compound; symmetry; system; functional; remark; surface energy per unit area [J/m^2]
Al5P2As2Sb (010) surface; Cm; d_slab = 8.0 Å; optB86b-vdW; doubtful: it includes the strain energy of another functional's geometry; 0.89
TiNi4Al5 (110) surface; P4/mmm; d_slab = 8.1 Å; DFT-PBEsol; -; 1.83
MnPd4 (001) surface; I4/m; d_slab = 3.9 Å; DFT-r2SCAN; not the ground state; 1.71
CsAgBiCl6; C2; (100) surface, 3.6 Å film; HSEsol; doubtful: it includes the strain energy of another functional's geometry; 0.16
Pt2GeSi2 (010) surface; P2_1/m; d_slab = 5.4 Å; DFT-r2SCAN; doubtful: it includes the strain energy of another functional's geometry; 1.37
WCoPt2 (100) surface; I4/mmm; d_slab = 7.5 Å; EAM (force field); -; 2.32
WAlO4 (100) surface; Cmmm; d_slab = 9.5 Å; DFT-PBEsol; -; 2.61
Cs2AgAuTe2 (11-20) surface; P-6m2; d_slab = 9.5 Å; DFT-r2SCAN; -; 0.20
Y2Cu2Ga (110) surface; Cmmm; d_slab = 11.6 Å; optPBE-vdW; doubtful: it includes the strain energy of another functional's geometry; 1.36
Nb4W5Mo (101) surface; P4/mmm; d_slab = 12.5 Å; SevenNet-l3i5 (machine-learned potential); -; 3.78
Cs2BaI4; C2/m; (010) surface, 7.6 Å film; DFT-PBEsol; -; 0.23
Sr3In2As4 (110) surface; C2/m; d_slab = 12.1 Å; rev-vdW-DF2; doubtful: it includes the strain energy of another functional's geometry; 0.66